CaIn2GeO6 [R3], R3 order with 60% unlike pairs by MACE-MPA-0 (machine-learned potential) -> ΔH_f -1.98 eV atom⁻¹
CrCo2PdN [P4/mmm] by DFT-LDA (remark: doubtful) -> atomic volume 10.3 Å³/atom
Bi₂SnHf₆ [No. 189], -3% strain applied along the [0001] axis by DFT (r2SCAN) -> calculated energy band gap 0.00 eV
inverse Heusler CoMn₂Si by RPA@PBEsol (remark: doubtful: it includes the strain energy of another functional's geometry) -> ΔH_f -0.32 eV atom⁻¹
Co₃Mn₂Si [No. 194] by PBEsol+SOC -> mean density of states in a window of roughly ±0.4 eV centred on E_F 1.120 states/eV per atom, max. atomic spin moment m_s 3.311 μ_B, maximum absolute site-resolved orbital moment m_orb 0.071 μ_B
TiIr2B4 [Immm] by PET-OMat-S (machine-learned potential) -> G_VRH 133.0 GPa, VRH Young's modulus 344.9 GPa, Poisson's ratio ν_H in the Hill approximation 0.296, longitudinal wave speed c_L in a polycrystal 6.240 km/s, transverse acoustic velocity v_T in polycrystalline form 3.357 km/s, elastic Debye temperature θ_D 525.8 K
Pt₃W [No. 166] by r²SCAN+rVV10 -> mean density of states in a window of roughly ±0.2 eV centred on E_F 0.719 states/eV per atom
Zr2V2B3 [C2/m], -1% biaxial strain in the (010) plane by PBEsol+DMFT -> max. long-lived d moment (PM state) 0.235 μ_B, largest instantaneous d-electron local moment 1.767 μ_B, quasiparticle mass enhancement 1.169